Calculated properties

A film, in (001) orientation, of TaMo (~11 Å thick ({110} of the parent cubic lattice), outermost Ta replaced by W) was studied in WC, where its density of states within about 0.2 eV of the Fermi level equals 0.633 states/eV per atom. Within r²SCAN, the (010) surface of In2AlNP2 in Imm2 (3.9 Å film) is found to have an ionization energy of 4.6 eV. Within MACE-MPA-0 (machine-learned potential), Ca4HfPtO8 in P2/m is found to have an energy of formation of -2.8 eV/atom. A $\mathrm{Ti_{Hf}}$ center in Hf$_{4}$AlP in P4/mcc, No. 124 (1 out of 16) was studied in r²SCAN+rVV10 (remark: doubtful: it includes the strain energy of another functional's geometry), where its substitution energy equals 0.2 eV. Within r²SCAN-L, Cs4RbCuSb2 in R-3m is found to have a mean electron mass of 0.23 m_e. Within PBEsol, SrMg$_{5}$In$_{2}$ in Immm, No. 71 (remark: doubtful: it relaxed to a cell whose proportions differ from the given one's by over 8%) is found to have a lowest optical phonon at the zone centre (negative if imaginary) of 62.62 cm⁻¹. A $\mathrm{Cd_{Mg}}$ center (site 2 of 2) in Mg$_{2}$Zn$_{5}$S$_{7}$ in R3m, No. 160 (1 out of 6) was studied in HSE06 (remark: doubtful: it includes the strain energy of another functional's geometry), where its substitution energy equals 1.6 eV. A neutral $\mathrm{Vac_{Al}}$ center in Zn$_{7}$Al in P-6m2, No. 187 (supercell of 48 atoms, under zinc-rich conditions) was studied in PET-OMat-S (machine-learned potential) (remark: doubtful: it relaxed to a cell whose proportions differ from the given one's by over 8%), where its defect formation energy equals 0.3 eV. Within r²SCAN, Sr$_{4}$Ag(0 1 0) in Fdd2, No. 43 (7.5 Å slab) (remark: doubtful: it includes the strain energy of another functional's geometry) is found to have a surface energy of 0.5 J/m2. Within r²SCAN+rVV10, a neutral Ca interstitial in CaZn4Si3 in P4/mmm (32-atom cell) is found to have a density of states within about 0.4 eV of the Fermi level of 0.197 states/eV per atom. Within PBEsol, a film, in (100) orientation, of ZrAuCu (with a thickness of about 8 Å) is found to have a work function of 4.1 eV. A neutral $\mathrm{Ru_{Ta}}$ center in TaRu$_{2}$Fe in Fm-3m, No. 225 (32 atoms/cell) was studied in PBEsol+DMFT, where its largest lasting moment of a d shell in the paramagnet equals 2.829 μB and its largest instantaneous moment of a d shell equals 2.993 μB.